LDA gives the Cd_Y defect in scheelite-type YVO4 (1 out of 4) (remark: doubtful) a net spin magnetization integrated over the cell of 0.000 Bohr magnetons and a largest local spin magnetic moment μ_spin of 0.000 Bohr magnetons.